Calculated properties

[r2SCAN] corundum (Al2O3), C-on-O substitution neighboring a Cl-on-O substitution (C_O–Cl_O), lowest-energy configuration for each charge state (remark: the supercell may bias an open shell's anisotropy; not checked against measurements): slope of the formation energy with tensile biaxial strain in the (001) plane (charge 0) = -447 meV/%, slope of the formation energy with tensile strain under uniaxial stress along [100] (charge 0, minimum over orientations) = -169 meV/%, slope of the formation energy with tensile strain under uniaxial stress along [100] (charge 0, maximum over orientations) = -144 meV/%